Simulation summary

According to DFT-r2SCAN, a Ga atom (bonded to 4 O at 1.80 to 1.94 Å) in InGaZnO<sub>4</sub> quenched into the amorphous state at 270 K ps⁻¹ (defect-free, quenched sample 3) (remark: such values missed their lab check; a learned potential made the glass) has a quadrupole coupling C_Q of ⁷¹Ga of 20.5 MHz and a field-gradient asymmetry η of 0.68.